First-principles data

## orthorhombic YHfNi2Al4 (Amm2, No. 38)
r2SCAN+rVV10 results
calculated band gap: 0.0 eV

## monoclinic Ge2Mg2SeS2Te (Cm, No. 8)
PBEsol results
calculated band gap: 0.6 eV

## Ta3Mo5 (I4mm), (100) surface, 11.2 Å film
HSE06 results
calculated band gap: 0.0 eV

## monoclinic Ti6VMoC6N2 (Pm, No. 6)
LDA results
calculated band gap: 0.0 eV

## monoclinic Ti3Ni2Si4 (C2/m, No. 12), (001) slab, 13.6 Å thick layer
HSE06 results
calculated band gap: 0.0 eV

## Rh2Ni3, film with its surfaces parallel to the (001) planes, slab thickness ca. 13 Å, Miller indices {110} in the underlying cubic lattice, Co substitution at the outermost Ni positions
HSE06 results
calculated band gap: 0.0 eV

## MgCdS2 (P-4m2)
rVV10 results
calculated band gap: 1.9 eV

## monoclinic WCr5 (C2/m, No. 12), (110) slab, 11.0 Å thick layer
r2SCAN results
calculated band gap: 0.0 eV

## PtNi4CuAl4 (Amm2), (010) surface, 3.8 Å film
r2SCAN results
calculated band gap: 0.0 eV

## WC-type ZrSe (P-6m2, No. 187), (11-20) slab, 10.6 Å thick layer
HSE06 results
calculated band gap: 0.0 eV

## Ba2Mg2Ga (C2/c)
HISS results
calculated band gap: 0.0 eV

## VMo6 (R-3m)
SCAN+rVV10 results
calculated band gap: 0.0 eV

## monoclinic Ga2Al2NP3 (Cm, No. 8)
HISS results
calculated band gap: 1.4 eV

## tetragonal SrRh2Sn2 (I4/mmm, No. 139), (100) slab, 4.4 Å thick layer
PBEsol+DMFT results
calculated band gap: 0.0 eV

## tetragonal Mg5Zn4Al4 (I4/m, No. 87), (101) slab, 11.3 Å thick layer
LDA results
calculated band gap: 0.0 eV

## orthorhombic Bi2SSe2 (Pnma, No. 62), (010) slab, 6.1 Å thick layer
HSE12 results
calculated band gap: 2.3 eV